one H2S molecule on free-standing monolayer h-BN with a ten-atom hole (two fused rings) whose 8 rim atoms each carry one H, the relaxed defect's two sides differ, and one is called the upper, at the transition state for passing through / r2SCAN+rVV10 / smallest separation between hydrogen in the molecule and boron in the sheet: 2.49 Å / smallest separation between sulfur in the molecule and nitrogen in the sheet: 3.18 Å / maximum S-H bond length of the molecule: 1.342 Å / rim widening, average in-plane displacement of the nearest H atoms away from the permeant: 0.25 Å / rim widening, average in-plane displacement of the nearest B atoms away from the permeant: 0.13 Å / rim widening, average in-plane displacement of the nearest N atoms away from the permeant: 0.08 Å